Boltzmann equation in r²SCAN, with Sr's mass set to 137.3 predicts that Hf$_7$Sr$_2$O$_{16}$ (#148) (temperature: 300, mass of: Sr, mass: 137.3) has a share of the lattice thermal conductivity that is tunnelling between modes at 300 K by the Boltzmann equation in r2SCAN, with one element's mass changed of 11.00 %, a share of the heat-carrying phonons' scattering that is by four-phonon collisions at 300 K by the Boltzmann equation in r2SCAN, with one element's mass changed of 4.0 %, a free path beyond which half of the heat is carried at 300 K by the Boltzmann equation in r2SCAN, with one element's mass changed of 45.3 nm, a lattice thermal conductivity along a at 300 K by the Boltzmann equation in r2SCAN, with one element's mass changed of 5.47 W/(m K), a lattice thermal conductivity along b at 300 K by the Boltzmann equation in r2SCAN, with one element's mass changed of 5.47 W/(m K) and a lattice thermal conductivity along c at 300 K by the Boltzmann equation in r2SCAN, with one element's mass changed of 6.73 W/(m K).